Calculated properties

ZnN<sub>4</sub>H<sub>8</sub>Br<sub>2</sub> (C2/m, No. 12), (001) in-plane biaxial strain of +2% / HSE06@PBE / calculated bandgap energy: 5.57 eV
zinc hafnium tin oxide (Zn<sub>2</sub>HfSnO<sub>6</sub>) (R3, No. 146), (11-20) in-plane biaxial strain of -1.2% / PBEsol / perpendicular strain ε<sub>⊥</sub> along the (11-20) normal: 1.063 %
ZrTe2, sheet / r2SCAN (remark: doubtful) / electron work function: 4.93 eV
Al<sub>2</sub>CuSn intermetallic (C2/m, No. 12), at a pressure of 0.5 GPa / LDA / average DOS within approximately ±0.2 eV of the Fermi level: 0.399 states/eV per atom / mean Fermi speed: 10.37 10⁵ m/s